With r2SCAN, we obtain for orthorhombic InLaO$_3$ [Pnma, no. 62] an E$_f$ of -2.81 eV atom⁻¹.
With r2SCAN, we obtain for Li$_3$S$_8$Sc$_5$ [R$\bar{3}$m, no. 166] an E$_f$ of -2.06 eV atom⁻¹.
Calculations on CHg$_2$Th$_3$ [Pmmn, no. 59] with PBEsol yield an E$_f$ of -0.36 eV atom⁻¹.
With r2SCAN+U, we obtain for LiVSiO4 [Pnma] an E$_f$ of -2.77 eV atom⁻¹.